With r2SCAN ΔSCF on HSE06 geometries, we obtain for a Hf atom (bonded to 5 O at 2.00 to 2.11 Å; 2.1 Å from the defect's centre; 3.8 Å into the amorphous Hf0.5Zr0.5O2 from the SiO2/Hf0.5Zr0.5O2 interface nearest the channel's lower face) at an O vacancy (charge 0; 2.8 Å into the amorphous Hf0.5Zr0.5O2 from the SiO2/Hf0.5Zr0.5O2 interface nearest the channel's lower face) in a stack of Hf0.5Zr0.5O2/SiO2 bilayer on (001) silicon (remark: atoms' shifts narrowly missed their lab check; one small model of the interface; a final state kept from drawing electrons into an empty level; the frozen core made Hf's shifts 21% too large in test molecules) a ΔE_B(Hf 4f) referenced to the average line position inside the a-Hf0.5Zr0.5O2 layer without the defect of -0.71 eV.

With PBEsol ΔSCF on HSE06 geometries, we obtain for a Hf atom (bonded to 1 N at 2.00 Å and 5 O at 2.00 to 2.31 Å; bonded to the added N; 0.6 Å into the orthorhombic Hf0.5Zr0.5O2 from the interface) at an O vacancy with added N (charge -1; 0.8 Å into the orthorhombic Hf0.5Zr0.5O2 from the interface) in a stack of orthorhombic-phase (100) Hf0.5Zr0.5O2 on top of a-SiO2 (remark: atoms' shifts narrowly missed their lab check; one small model of the interface; the alloy is an ordered stand-in; the frozen core made Hf's shifts 21% too large in test molecules) a Hf 4f core-level shift (CLS) referenced to the same atom in the defect-free cell of -0.89 eV, an initial-state Hf 4f binding energy shift relative to the same atom in the defect-free structure of -0.71 eV and a core-hole screening contribution to the Hf 4f shift with respect to the same atom in the absence of the defect of -0.18 eV.

Calculations on a Hf atom (bonded to 5 O at 1.97 to 2.22 Å; 2.3 Å from the defect's centre; 1.4 Å into the amorphous HfO2 from the SiO2/HfO2 interface nearest the channel's upper face) at an O vacancy (charge 0; 0.6 Å into the amorphous SiO2 from the SiO2/HfO2 interface nearest the channel's upper face) in a stack of HfO2/SiO2 on Si(110) with r2SCAN ΔSCF on HSE06 geometries (remark: atoms' shifts narrowly missed their lab check; one small model of the interface; without the defect, a final state kept from drawing electrons into an empty level; a final state kept from drawing electrons into an empty level; the frozen core made Hf's shifts 21% too large in test molecules) yield a Hf 4f core-level shift (CLS) referenced to the same atom in the defect-free cell of -0.41 eV.

With PBEsol ΔSCF on HSE06 geometries, we obtain for a Hf atom (bonded to 6 O at 2.02 to 2.39 Å and 1 N at 2.10 Å; bonded to the added N; 1.3 Å into the monoclinic HfO2 from the interface) at an O vacancy with added N (charge -1; 0.3 Å into the monoclinic HfO2 from the interface) in a stack of monoclinic HfO2(001) on amorphous SiO2 (remark: atoms' shifts narrowly missed their lab check; one small model of the interface; the frozen core made Hf's shifts 21% too large in test molecules) a Hf 4f core-level shift (CLS) referenced to the same atom in the defect-free cell of -0.79 eV, an initial-state Hf 4f binding energy shift relative to the same atom in the defect-free structure of -0.73 eV and a core-hole screening contribution to the Hf 4f shift with respect to the same atom in the absence of the defect of -0.06 eV.

With r2SCAN ΔSCF, we obtain for the Sc-vacancy pair (Sc_Hf–V_O) in monoclinic HfO2 (charge -1, on the O site with 4 Hf at 2.14 to 2.25 Å, atom: Hf with 6 O at 2.05 to 2.21 Å, 2.1 Å from the defect) (remark: such values missed their lab check, which had only other elements; the frozen core may make Hf's shifts 10 to 20% too large) a Hf 4f BE shift vs. pristine crystal of -0.95 eV, an initial-state component of the hafnium 4f XPS chemical shift, referenced to the defect-free host of -0.52 eV and a final-state relaxation contribution to the Hf 4f BE shift from the perfect-lattice value of -0.43 eV.

With r2SCAN ΔSCF on HSE06 geometries, we obtain for a Hf atom (bonded to 8 O at 2.06 to 2.54 Å; 2.7 Å from the defect's centre; 3.0 Å into the amorphous HfO2 from the interface) at interstitial H (charge +1; 1.9 Å into the amorphous HfO2 from the interface) in a stack of a-HfO2-coated a-Al2O3 (remark: atoms' shifts narrowly missed their lab check; one small model of the interface; includes a wider rearrangement of the stack; the frozen core made Hf's shifts 21% too large in test molecules) a Hf 4f core-level shift (CLS) referenced to the same atom in the defect-free cell of 0.44 eV.

With PBEsol ΔSCF on r2SCAN geometries, we obtain for a Hf atom (bonded to 7 O at 2.15 to 2.28 Å and 1 N at 2.19 Å; bonded to the added N; 3.1 Å into the monoclinic HfO2(010) from the electrode's outer plane) at N on O's site (2.1 Å into the monoclinic HfO2(010) from the electrode's outer plane) in a stack of stack of HfO2 (monoclinic, (010) orientation) between TiN(001) electrodes with its oxygen content raised by 3.7 atoms/nm² (remark: atoms' shifts narrowly missed their lab check; one small model of the interface; the frozen core made Hf's shifts 21% too large in test molecules) a Hf 4f core-level shift (CLS) referenced to the same atom in the defect-free cell of -0.19 eV, an initial-state Hf 4f binding energy shift relative to the same atom in the defect-free structure of -0.17 eV and a core-hole screening contribution to the Hf 4f shift with respect to the same atom in the absence of the defect of -0.02 eV.

Calculations on a Hf atom (bonded to 6 O at 2.00 to 2.25 Å; 2.6 Å from the defect's centre; 0.1 Å into the amorphous HfO2 from the interface) at an O vacancy (charge +2; 2.0 Å into the amorphous HfO2 from the interface) in a stack of a-HfO2-coated a-InGa3Zn2O8 with PBEsol ΔSCF on HSE06 geometries (remark: atoms' shifts narrowly missed their lab check; one small model of the interface; the frozen core made Hf's shifts 21% too large in test molecules) yield a Hf 4f core-level shift (CLS) referenced to the same atom in the defect-free cell of 0.66 eV, an initial-state Hf 4f binding energy shift relative to the same atom in the defect-free structure of 0.71 eV and a core-hole screening contribution to the Hf 4f shift with respect to the same atom in the absence of the defect of -0.05 eV.